At the rev-vdW-DF2 level, the band of the bend of CH bonded to two C, Pt and Ru (the 8th highest in wavenumber of 8 such; 2 modes per cell) at the reacting site after the step Pt(MeCp)Me3 → C9H15Pt* + H* (Pt(MeCp)Me3 dissociates at a C-H bond of the ring's methyl) on pristine Ru(0001) slab (1.0 nm² cell) (remark: not checked against measurements; the product may have lower forms) shows an IR intensity per cell from the dynamic dipole normal to the surface of 9.3 km/mol.
According to HISS, interstitial Si near the interface of HfO2/SiO2 on Si(001) (2.6 Å into the amorphous SiO2 from interface 1, the upper (001) face of Si against SiO2, bonded to 2 O at charge +2, bonded to 1 O + 2 Si at charge -2, Fermi level at the VBM of Si, against Si) (remark: one site in one model; includes a wider rearrangement of the stack; the defect moves or rebonds away from this site; not checked against measurements) has a formation energy, charge state 0 of 2.19 eV and a formation energy, charge state -1 of 3.47 eV.
According to RPBE-D3(0) on r2SCAN+rVV10 geometries, a single O₂ molecule on a suspended graphene membrane with one hydrogen-passivated pore (six atoms of one ring removed, 6 edge sites, one H per site) (remark: r2SCAN+rVV10 missed its lab check on the few such cases measured; the gas may also react with the sheet; partly strain, at r2SCAN+rVV10's lattice constant) has a permeation transition-state energy relative to the gas phase of 0.91 eV and a penetration barrier relative to the physisorption minimum of 1.04 eV.
At the ωB97X-D3(BJ) level, the gas-phase protolysis Pt(CH3)(cod)F + HF → Pt(cod)F2 + CH4 (cod: 1,5-cyclooctadiene) shows a newly formed Pt–F bond distance in product 1 of 1.94 Å, a first-product Mayer bond order for the newly created Pt–F bond of 0.66, a charge on Pt in the first product from Hirshfeld population analysis of 0.53 e, a H–C internuclear separation for the new bond in the second-listed product of 1.10 Å and a Mayer bond order of the new H-C bond in the second product of 1.00.
According to optB88-vdW//rev-vdW-DF2, SiHCl₂* on Si-terminated tetragonal MoSi₂(112) with I* preadsorbed at 5.6 nm⁻² (1.24 nm² cell) (remark: the same calculation in rev-vdW-DF2 missed its lab check on clean surfaces; the surface itself rearranges; the layer rearranges into a higher form than its reference, and a lower one may exist; the search may have missed a lower arrangement of the layer) has a formation energy (gas-phase references: HCl, SiH₄, H₂) of -1.63 eV.
At the r2SCAN+rVV10 level, polar orthorhombic (Pca21) HfO2 with Sc on 12.5% of the cation sites and compensating vacancies on 3.12% of the O sites (clamped to the polar phase's (001) plane at 0% biaxial strain, in its own lowest orientation, one quasi-random Hf28Sc4O62 cell) shows a mean atomic charge of Sc from Bader analysis of 2.12 e, a mean atomic charge of Hf from Bader analysis of 2.72 e and a mean atomic charge of O from Bader analysis of -1.37 e.
At the RPBE//rev-vdW-DF2 level, the reaction HfHCpCl* → HfCpCl* + H* on Hf/N-terminated HfN(100) shows a barrier height from the adsorbed reactant to the transition state of 1.00 eV.
According to ωB97X-D3(BJ), the transition state of the gas-phase reaction Ru(C2H5)Cp(CO)2 + Si(NH2)4 → Ru(C2H5)(NH2)(CO)2 + Si(NH2)3(cyclo[CHCHCHCHCH]) (singlet path, step 2 of 2; second reactant: a molecular model of an amino group; surface modeled: silicon nitride) (remark: another of the model's groups binds in the highest saddle, which may lie too low) has a Ru-C bond length (bond that breaks during the reaction) of 2.47 Å, a Mayer bond index of the Ru-C bond that the reaction cleaves of 0.54, a Si-N bond length (bond that breaks during the reaction) of 2.74 Å, a Mayer bond index of the Si-N bond that the reaction cleaves of 0.17, a d(Ru–N) for the bond formed by the reaction of 2.11 Å and a MBO of the Ru–N bond that forms in the reaction of 0.61.